At the ωB97M-V/SMD//B3LYP-D4 with no outer waters level, the water-solvated [Nb(O₂)₂(OH)(H₂O)₃] complex (distorted dodecahedral, singlet, ligand bound by 4 O; ligand, in any protonation state: peroxide) shows a lowest Wiberg bond order from Nb to the ligand's O of 0.69, a highest Wiberg bond order from Nb to the ligand's O of 0.76, a Wiberg index for the niobium–hydroxide bond of 0.79, a smallest Wiberg bond order among the Nb–OH2 bonds of 0.27 and a maximum Nb–OH₂ Wiberg bond index of 0.31.
At the LAK on r2SCAN geometries level, a Ga atom (with a share of the trapped electrons; neighbours O at 1.88, 1.88 and 1.94 Å; nearest metal Ga at 2.46 Å; 1.31 Å from the defect) at an O vacancy holding one H (charge -1; as H on metal; the missing O was bonded to 3 Ga; nearest metals Ga at 1.3 Å, Ga at 1.8 Å, Ga at 2.5 Å, Ga at 3.0 Å and Ga at 3.1 Å) in a-Ga₂O₃ (remark: such values missed their lab check; a learned potential made the glass; metals trap two of the electrons, and in HSE06 such forms are almost never as stable as charge +1) shows a C_Q (e²qQ/h) of ⁷¹Ga of -18.4 MHz and a ηQ of 0.85.
At the RPBE-D3//r2SCAN+rVV10 level, SiH₄ adsorbed on a β-Si₃N₄(101̄0) surface terminated with 4.5 NH₂ nm⁻² and 4.5 NH nm⁻² (coverage 0.76 × 10¹⁴ cm⁻², molecular state) (remark: not checked against measurements) shows a binding energy to the surface (negative if bound) of -0.31 eV.
According to ωB97M(2)//PBE0-D3(BJ), the gas-phase reaction SiCl(CH3)3 → SiCl(CH3)2 + CH3 (remark: not checked against measurements) has a ΔH_298K of reaction of 396.3 kJ/mol.
According to HSE06 on r2SCAN geometries, an O atom (bonded to 2 In and 1 Ga; 2.86 Å from the defect) at an O vacancy (charge +2; the missing O was bonded to 3 In; nearest metals In at 2.1 Å, In at 2.2 Å, In at 2.2 Å, Zn at 3.0 Å and In at 3.2 Å) in a-InGaZnO₄ (remark: such values missed their lab check; a learned potential made the glass) has a C_Q (e²qQ/h) of ¹⁷O of 5.28 MHz.
At the r2SCAN+rVV10 level, the etch step (*Si)2(*SiH)SiH + HCl(g) → (*Si)(*SiH)SiHCl + *SiH (HCl breaking the Si-Si back bond; doped with As; As in place of a subsurface Si, two bonds from the site) on Si(100)-(2×1), with one H on each dimer atom (1.18 nm² cell) (remark: a state is metallic, and so sensitive to the k-mesh; its k-points omit Γ, so the gap may be too wide) shows a calculated HOMO–LUMO gap of the thin slab before the step, including surface states of 0.00 eV.
According to scalar-relativistic LDA, an isolated V⁰–Ru⁰ atom pair (lowest state found, head-on (180° c.m. scattering), c.m. energies) (remark: not checked against measurements) has a minimum approach distance at an energy of 1 eV of 1.420 Å, a minimum approach distance at an energy of 3 eV of 1.389 Å, a minimum approach distance at an energy of 10 eV of 1.311 Å, a minimum approach distance at an energy of 30 eV of 1.182 Å, a minimum approach distance at an energy of 100 eV of 0.986 Å and a minimum approach distance at an energy of 300 eV of 0.793 Å.
At the transition-state theory on rev-vdW-DF2//r2SCAN+rVV10 level, the reaction [C4H9S]* + Mo(MeCp)(CO)2(NO) → [C4H9S]Mo(MeCp)(CO)(NO)* + CO (Mo(MeCp)(CO)2(NO) = dicarbonyl(methylcyclopentadienyl)(nitrosyl)molybdenum) at a full inhibitor layer of butanethiol (bound by BuSH → C4H9S* + ½ H2; 5.6 per nm²) on clean TiN(100) (1.78 nm² surface unit cell, gas-phase pressure of 10 Pa) (remark: not checked against measurements; from a constrained structure, not a true saddle; the reference layer relaxed to a lower form; with estimated vibrations) shows a log10 of the reactive uptake coefficient at 250 °C of -49.0.
At the PBEsol on r2SCAN geometries level, ruthenium at a substitutional site (Ru_Nb) in niobium metal in #229 (remark: not checked against measurements) shows a Ru defect formation energy (reference: elemental bulk Ru) of -0.97 eV.
At the DFT-HSE06 level, oxygen interstitial (O_i) in amorphous Ga-Zn oxide with Ga:Zn = 1:5 (at a site where it rests at charge 0 as a peroxide ion, with O bonded to Ga at 1.93 Å, Zn at 2.03 Å, Zn at 2.18 Å, and O bonded to Zn at 2.07 Å, Ga at 2.25 Å) (remark: a learned potential made the glass; not checked against measurements, and a related check on crystals missed; a single hole may be bound too weakly; one site in one model) shows an acceptor level (0/1-) below Ec of 1.11 eV, a double acceptor level (1-/2-) below Ec of 1.35 eV, an acceptor level (0/1-) above Ev of 1.41 eV and a double acceptor level (1-/2-) above Ev of 1.18 eV.
At the PW6B95-D3(BJ)//ωB97X-D3(BJ) level, the prereaction complex for the insertion MoO₂I₂(g) + SiF₂(g) → MoO₂(SiF₂I)I(g) (total electron spin 0) (remark: not checked against measurements) shows a ΔH_298 with respect to the isolated reactants of -37.3 kJ/mol.
According to DFT-HSE06, C_S defect in a free-standing 1T-SnS₂ monolayer (remark: such sites, shapes and spins missed their lab check) has a net spin magnetic moment (q = +1) of 1 μB, a dNN(C–S), q = +1 of 1.81 Å, a Bader charge of the C atom in charge state +1 of -0.80 e, a net spin magnetic moment (q = 0) of 0.0 μB, a dNN(C–S), q = 0 of 1.87 Å and a Bader charge of the C atom in charge state 0 of -1.02 e.
According to HSE06 ΔSCF on r2SCAN+rVV10 geometries, a Cl atom (bonded to Si; one of 4 alike) of intact adsorbed Si2Cl6 on hydroxylated α-Al2O3(0001), with 15.3 bridging OH per nm² (coverage 0.73 per nm²) (remark: not checked against measurements; partly dissociated, with a bond stretched by over 18%; a bond of the surface opens) has a Cl 2p3/2 binding energy shift relative to Cl bonded to Si in gas-phase Si₂Cl₆ of -2.83 eV.
According to HSE06 (partly with r2SCAN force constants) + T-matrix and Boltzmann transport, fluorine substituting for arsenic (F_As) in cubic boron monoarsenide in #216 (charge state 0, optimized geometry with off-center F, 1E20 defects/cc) (remark: the same calculation in r2SCAN missed its lab check; from a small supercell, whose images affect the defect strongly) has a κL (300 K, defect mass perturbation only) of 253 W/(m K) and a κL (300 K, defect IFC perturbation only) of 94.8 W/(m K).
According to PBEsol ΔSCF on r2SCAN geometries, interstitial oxygen (Oᵢ) in ordered Hf₀.₅Zr₀.₅O₂ in #7 (polar orthorhombic phase, Hf and Zr in alternate (001) planes, charge 0, on the O site with 2 Zr at 2.04 to 2.16 Å and 1 Hf at 2.13 Å, atom: Zr with 8 O at 2.08 to 2.36 Å, 2.2 Å from the defect) (remark: such values missed their lab check, which had only other elements) has a Zr 3d binding energy shift with respect to the pristine bulk of -0.06 eV.
According to ωB97M-V//ωB97X-D3(BJ), dissociative electron attachment to gas-phase RuBr₂(CO)₄ yielding Br⁻ and RuBr(CO)₄ (remark: not checked against measurements) has a thermochemical threshold at 0 K of -0.57 eV.
According to rev-vdW-DF2//r2SCAN+rVV10, the reaction CoCp(CO)2 → Co(C5H5)(CO)* + CO* (CoCp(CO)2 = dicarbonyl(cyclopentadienyl)cobalt) at a full inhibitor layer of butanethiol (bound by BuSH → C4H9S* + ½ H2; 5.7 per nm²) on bare Ru(0001) slab (1.57 nm² periodic slab model) (remark: not checked against measurements; a spectator ligand has slipped on or left its metal; the inhibitors move aside, over an unknown barrier; the top may be a constrained point on the way into the layer) has a TS energy relative to separated reactants of 2.46 eV and a surface reaction barrier starting from the adsorbed state of 2.79 eV.
According to r2SCAN-D4//ωB97X-D3(BJ), the gas-phase dissociation SnOBr2 → SnOBr + Br (remark: not checked against measurements) has a bond strength (BDE, 0 K) of 2.40 eV.
According to HSE06 on r2SCAN geometries, GaAs in F-43m (under a constant hydrostatic tension of 2 GPa, in tension along [100], other stresses relaxed, stress and strain counted from the hydrostatic state) (remark: not checked against measurements; a rough estimate, from a coarse k-mesh) has an ideal tensile strength (ITS) estimate at the critical strain from r2SCAN of 20.5 GPa.
At the optB88-vdW//rev-vdW-DF2 level, W((CH₃)₃CN)(N(CH₃)₂)* → W(N(CH₃)₂)* + (CH₃)₃CN* on the W(110) surface (remark: this method puts whole depositions too far uphill) shows a ΔEr (each adsorbed species calculated separately) of 0.19 eV.
According to RPBE + transition-state theory with r2SCAN vibrations, nickel disilicide in #225 (0.2 at% Ni above stoichiometry) (remark: the same calculation in r2SCAN missed its lab check on diffusion in compounds; which defect holds an off-stoichiometry is unsure; leaves out a mechanism that could be faster) has an Arrhenius activation energy of the mass-transport diffusion coefficient of complete formula units (not a tracer coefficient) at 300 °C of 1.74 eV, a base-10 logarithm of the diffusion coefficient for net transport of the compound as whole formula units, non-tracer, in cm²/s, at 100 °C of -28.6, a base-10 logarithm of the diffusion coefficient for net transport of the compound as whole formula units, non-tracer, in cm²/s, at 300 °C of -20.4 and a base-10 logarithm of the diffusion coefficient for net transport of the compound as whole formula units, non-tracer, in cm²/s, at 400 °C of -18.1.
At the HSE06 on r2SCAN geometries level, an O atom (neighbours Zn at 1.91 Å (which has 4 O), Zn at 1.98 Å (4 O), Zn at 1.99 Å (4 O); 3.39 Å from the defect) at an O vacancy holding one H (charge -1; as H on metal; the missing O was bonded to 1 In and 2 Zn; nearest metals Zn at 1.9 Å, Zn at 1.9 Å, In at 2.5 Å, Zn at 3.0 Å and Ga at 3.1 Å) in a-In–Ga–Zn–O with cation ratio In:Ga:Zn = 1:1:4 (remark: such values missed their lab check; a learned potential made the glass; metals trap two of the electrons, and in HSE06 such forms are almost never as stable as charge +1; includes a lasting rearrangement of the glass) shows a C_Q (e²qQ/h) of ¹⁷O of 3.90 MHz and a ηQ of 0.50.
According to HSE06 (partly with r2SCAN force constants) + T-matrix and Boltzmann transport, gallium substituting for aluminum (Ga_Al) in w-aluminium nitride (defect charge q = 0, orientation-averaged) (remark: the same calculation in r2SCAN missed its lab check) has a defect concentration at which κ_latt(300 K) is 10% below its defect-free value of 7.2e+18 cm^-3 and a defect concentration at which κ_latt(300 K) is 50% below its defect-free value of 1.3e+20 cm^-3.
At the r2SCAN-D4//ωB97X-D3(BJ) level, the gas-phase dissociative electron attachment e⁻ + (COF)2 → CFCFO⁻ + O (parent molecule: oxalyl fluoride) (remark: not checked against measurements) shows a thermochemical threshold at 0 K of 5.32 eV.